Simulation summary

r2SCAN meta-GGA run on BiSeO [I4/mmm], at 2 GPa finished: lowest Γ-point phonon frequency excluding acoustic modes (imaginary reported as negative) = 52.81 cm⁻¹
DFT (PBEsol) run on MgGeO3 [R32], in the MgSiO3 lattice finished: lowest Γ-point phonon frequency excluding acoustic modes (imaginary reported as negative) = 243.5 cm⁻¹
DFT (PBEsol) run on AlWN3 [Ama2] finished: lowest Γ-point phonon frequency excluding acoustic modes (imaginary reported as negative) = 55.67 cm⁻¹, average ε_∞ = 6.233, mean long-wavelength refractive index = 2.497
HSE03 run on ordered Hf0.75Ti0.25C [Pm-3m] finished: lowest Γ-point phonon frequency excluding acoustic modes (imaginary reported as negative) = 154.8 cm⁻¹
PET-MAD-S 1.6 (machine-learned potential) run on WTaMo4 [Cmmm] finished: lowest Γ-point phonon frequency excluding acoustic modes (imaginary reported as negative) = 120.6 cm⁻¹
r2SCAN meta-GGA run on LuScAu2O6 [P2/m], (100) biaxial strain, ε = +3% finished: lowest Γ-point phonon frequency excluding acoustic modes (imaginary reported as negative) = 57.77 cm⁻¹
HSEsol run on NiAl [P2_13] finished: lowest Γ-point phonon frequency excluding acoustic modes (imaginary reported as negative) = 171.7 cm⁻¹
PET-OMat-S (machine-learned potential) run on FeAuBi3 [P21/m] finished: lowest Γ-point phonon frequency excluding acoustic modes (imaginary reported as negative) = 28.60 cm⁻¹
HISS run on Co2AlSi [Fm-3m], +1.6% biaxial strain in the (110) plane, other dimensions held finished: lowest Γ-point phonon frequency excluding acoustic modes (imaginary reported as negative) = 247.3 cm⁻¹
HSE06 hybrid DFT run on GdIr2Ga2 [I4/mmm], uniaxial [001] strain of +1% finished: lowest Γ-point phonon frequency excluding acoustic modes (imaginary reported as negative) = 75.84 cm⁻¹
r²SCAN+D3(BJ) run on As3PSe6 [Pm] finished: lowest Γ-point phonon frequency excluding acoustic modes (imaginary reported as negative) = 47.57 cm⁻¹
PET-OMat-S+D3(BJ) (machine-learned potential) run on LiYCl4 [C2/m], uniaxially strained by +2% along [010], zero transverse strain finished: lowest Γ-point phonon frequency excluding acoustic modes (imaginary reported as negative) = 72.95 cm⁻¹
DFT-LDA run on RbLiZnF6 [P312], uniaxial [0001] strain of -1.5% finished: lowest Γ-point phonon frequency excluding acoustic modes (imaginary reported as negative) = -36.35 cm⁻¹
PET-OMAD-S (machine-learned potential) run on BaAg2Si2 [I4/mmm], in the BaAg2Ge2 lattice finished: lowest Γ-point phonon frequency excluding acoustic modes (imaginary reported as negative) = 61.80 cm⁻¹
DFT (PBEsol) run on BaGeAs2O8 [C2/m], (001) biaxial strain, ε = -1% finished: lowest Γ-point phonon frequency excluding acoustic modes (imaginary reported as negative) = 57.92 cm⁻¹, average ε_∞ = 3.404, mean long-wavelength refractive index = 1.845
MACE-MPA-0 (machine-learned potential) run on Ba2LaPdO6 [Fm-3m] finished: lowest Γ-point phonon frequency excluding acoustic modes (imaginary reported as negative) = -83.80 cm⁻¹